amorphous In-Zn-O with In:Zn = 2:1, O atom (neighbours In at 2.04 Å (which has 6 O), In at 2.05 Å (5 O), In at 2.11 Å (5 O)), defect-free, quenched sample 8, 1 eV broadening, energy scale calibrated to ZnO's measured peak | LAK with a full core hole on r2SCAN geometries (remark: such values missed their lab check; a learned potential made the glass) | O K-edge XANES onset energy at σ = 0.25 Mb 531.54 eV | intensity-weighted mean energy of the O K-edge absorption (528–548 eV) 538.24 eV | O K-edge XAS peak position (1st of 2 peaks) 533.1 eV | photon energy of O K-edge absorption peak 2 of 2 536.4 eV